Simulation summary

formula  space group  system  method  remark  result
monoclinic Hf4C2N  C2/m, #12  -  Ziman's formula (on r2SCAN's electron-phonon coupling, with PBEsol's spin-orbit correction)  -  rise of the phonon-limited resistivity with temperature at 300 K in r2SCAN, with any correction for spin-orbit coupling 0.433 % per K
triclinic Pb3(BO3)2  P-1, #2  -  HSE06  -  calculated band gap 3.26 eV
trigonal InGaTe  P3m1, #156  -  r2SCAN  -  net magnetic moment 0.00 μB per atom
La2Al2Ge3  R-3m  spin-orbit: if heavy  r2SCAN with the coupling to phonons  -  Sommerfeld coefficient γ in r2SCAN, with any correction for spin-orbit coupling 4.47 mJ/(mol K²)
monoclinic Ca2LaRuO6  Pc, #7  -  HSE06  -  calculated least direct gap 2.89 eV
Cu2CdGeSe2S2  C2  -  r2SCAN, of the electrons alone, at long wavelengths  -  birefringence 0.175; refractive index 3.115
orthorhombic nickel germanide  -  -  r2SCAN+rVV10, for the best-conducting or the mean polarisation  above a zero of ε1 at 1.16 eV that is too damped to count  energy of the lowest plasmon for the best-conducting or the mean polarisation 18.93 eV
Ag2MgGeS4  Pc  temperature: 300  Boltzmann equation in r2SCAN  -  mean lattice thermal conductivity at 300 K by the Boltzmann equation in r2SCAN 0.58 W/(m K); lattice thermal conductivity in its worst direction at 300 K by the Boltzmann equation in r2SCAN 0.54 W/(m K); ratio of the best direction's lattice thermal conductivity to the worst's at 300 K by the Boltzmann equation in r2SCAN 1.18; mean width of the phonons, as a share of their frequency, at 300 K by the Boltzmann equation in r2SCAN 5.15 %; share of the lattice thermal conductivity that is tunnelling between modes at 300 K by the Boltzmann equation in r2SCAN 27.93 %
Sr2Y2O5  Pbam  -  r2SCAN  -  shear modulus 35 GPa; Young's modulus 93 GPa
Sr2CrNbO6  P63/mmc  (11-20) surface  r2SCAN+U  -  surface energy 1.32 J/m²
chalcopyrite AgGaS2  I-42d  -  r2SCAN+rVV10  -  lattice thermal conductivity in its best direction at 300 K by the Boltzmann equation in r2SCAN 0.99 W/(m K)
double perovskite Sr2LaBiO6  -  -  r2SCAN  -  density 6.47 g/cm³; energy above competing phases -16 meV/atom; cohesive energy 5.28 eV/atom
orthorhombic DyZr3Ir2  Pmc21, #26  -  r2SCAN  -  volume 21.3 Å³ per atom
Ta2Au  Fmmm  -  r2SCAN  -  net magnetic moment 0.00 μB per atom
cubic Ga4GeS4(111)  Pa-3, #205  -  r2SCAN  may be polar  surface energy 0.77 J/m²
orthorhombic TiCrMn  Amm2, #38  -  r2SCAN  -  density 6.27 g/cm³; energy above competing phases 72 meV/atom; cohesive energy 3.81 eV/atom; states at Fermi level 0.71 per eV per atom